crystal	system	functional	remark	Arrhenius-form activation energy for release of the gaseous product from the surface at 250 °C [eV]	log10 of the desorption rate constant of the gaseous product in s⁻¹ at 250 °C
amorphous SiO<sub>2</sub> with 4.1 OH/nm²	reaction O-H* + Hf(NMe2)4 → O-Hf(NMe2)3* + HNMe2 (Hf(NMe2)4 = tetrakis(dimethylamido)hafnium) at a full inhibitor layer of pivalic acid (bound by tBuCOOH + OH* → C5H9O2* + H2O; 2.8 per nm²), less one molecule per cell,, 10 Pa gas pressure, 1.45 nm² cell	transition-state theory on HSE06-D3(BJ)//r²SCAN+rVV10	not checked against measurements; one patch of a glass that a learned potential made; the slab has a lower form; with estimated vibrations	0.50	12.0